DFT results

With PBE+U, we obtain for LiNiVF7 (space group No. 5) (remark: the magnetic order is undecided) a magnetic moment of 0.10 μB per atom.
With DFT (r2SCAN), we obtain for K2CuPdF6 (space group No. 139) a magnetic moment of 0.00 μB per atom.
With DFT (r2SCAN), we obtain for FeNi2Al3 (space group No. 164) a magnetic moment of 0.00 μB per atom.
With HSEsol, we obtain for RbScCl3 (space group No. 194) a magnetic moment of 0.00 μB per atom.